First-principles data

bare, unpassivated NiSi(010) (space group No. 62, Pnma setting, b shortest), Ge atom (bonded to 4 Cl, and to Si of the surface) of intact adsorbed GeCl4, surface coverage 0.89 nm⁻²; RPBE ΔSCF on r2SCAN+rVV10 geometries (remark: not checked against measurements; the thin slab distorts; the surface is metastable, as it has a lower form; partly dissociated, with a bond stretched by over 18%; a 3p hole stands in for the 3d one; at best metastable, as a reacted form is lower); Ge 3d5/2 BE shift from Ge with 4 bonded Cl neighbors in GeCl₄ vapor (WF of the adsorbate-free surface added) -4.24 eV